First-principles data

[r²SCAN ΔSCF] 4H-SiC (P63mc), vanadium-for-Si substitution paired with a Mg-for-Si substitution, 4H polytype, charge -1, on the Si site with 4 C at 1.88 to 1.89 Å and the Si site with 4 C at 1.89 to 1.90 Å, atom: V with 4 C at 1.82 to 1.96 Å, part of the defect (remark: such values missed their lab check, which had only other elements; less sure, as charge may have moved towards the hole): core-level V 2p binding-energy shift (relative to vanadium (V, which isn't a vacancy) on Si's site at charge +1) = -1.12 eV, final-state (screening) part of the V 2p shift (relative to vanadium (V, which isn't a vacancy) on Si's site at charge +1) = 0.05 eV